Simulation summary

## α-quartz SiO2(10-10) with 7.6 vicinal silanols per nm², band of the symmetric C-H stretch of CH3 bonded to Si (3 modes per cell) at the reacting site after the step O-H* + SiMe3(NMe2) → O-SiMe3* + HNMe2, 1.3 nm² cell
r2SCAN+rVV10 results
remark: not checked against measurements; the product may have lower forms
infrared intensity (per cell, field normal to the surface): 8.7 km/mol